formula; functional; remark; result
adsorbed Rh monomer on the half-monolayer (2×1) phase of O on Mo(110) (O in threefold hollow sites); r2SCAN+rVV10; "this method missed its lab check on barriers; the adatom is metastable, as it's lower once it enters or rearranges the surface"; activation energy for adatom hopping along the easiest direction 0.890 eV
single molybdenum adatom on the (111) surface of copper with quarter-monolayer chlorine coverage; PBEsol; "not checked against measurements; the adatom is metastable, as it's lower once it enters or rearranges the surface; it may sink or react before it hops; functionals disagree on its spin; the added element's arrangement is assumed"; activation energy for adatom hopping along the easiest direction 0.347 eV
single molybdenum adatom on the (0001) surface of ruthenium with quarter-monolayer sulfur coverage; PBEsol; "not checked against measurements; the added element's arrangement is assumed"; activation energy for adatom hopping along the easiest direction 0.882 eV
a single W adatom on W(110) with In in a quarter of its top layer; PBEsol; "not checked against measurements; the adatom is metastable, as it's lower once it enters or rearranges the surface; the added element's arrangement is assumed"; "activation energy for adatom hopping along the easiest direction 2.661 eV; Ea for exchange with a surface atom 2.575 eV"
single adsorbed Rh atom on Rh(111) surface-alloyed with Mg to 25% of the top layer; RPBE; "not checked against measurements; the added element's arrangement is assumed"; activation energy for adatom hopping along the easiest direction 0.770 eV
single adsorbed Co atom on Co(0001) surface-alloyed with Al to 25% of the top layer; r2SCAN+rVV10; "not checked against measurements; the added element's arrangement is assumed"; activation energy for adatom hopping along the easiest direction 0.664 eV
Mo monomer on Ta(110) with a quarter of the first-layer atoms replaced by Sn; r2SCAN+rVV10; "not checked against measurements; the added element's arrangement is assumed"; "activation energy for adatom hopping along the easiest direction 1.483 eV; Ea for exchange with a surface atom 1.033 eV"
single adsorbed Ir atom on Ir(111) surface-alloyed with Pt to 25% of the top layer; RPBE; "not checked against measurements; the added element's arrangement is assumed"; activation energy for adatom hopping along the easiest direction 0.875 eV
single Cu adatom on diamond(111), with one H on each top C atom; r2SCAN+rVV10; "this method missed its lab check on barriers; a lower site between the capping atoms may have been missed; the search for paths was incomplete"; activation energy for adatom hopping along the easiest direction 0.011 eV